[rMS-RPBEl] Ba4SbCl5 in Immm, #71: volume per atom = 40.5 Å³ per atom
[DFT-r2SCAN] Mg2ZnO3 (magnesium zinc oxide) in P3m1, #156, under an applied pressure of 6 GPa: volume per atom = 11.3 Å³ per atom
[DFT-HSE06] Mg2Hg2SSe3 in P3m1, #156: volume per atom = 27.0 Å³ per atom
[SevenNet-0 (machine-learned potential)] Ba2SH2 in P-3m1, #164, under an applied pressure of 6 GPa: volume per atom = 22.6 Å³ per atom